We ran CCSD(T) with measured sublimation enthalpies on WCl6 (g) + 6 SiH(CH3)3 (g) = W (s) + 6 SiCl(CH3)3 (g) + 3 H2 (g) and found that its ΔH_298K for the reaction is -6.37 eV.